{"formula": "GaIrSr2N", "sg": "No. 123", "xc": "DFT-PBEsol", "remark": "without LO-TO splitting", "highest zone-center phonon frequency [cm⁻¹]": 820}
{"formula": "CuBaSb", "sg": "No. 187", "xc": "AM05", "remark": "without LO-TO splitting", "highest zone-center phonon frequency [cm⁻¹]": 189}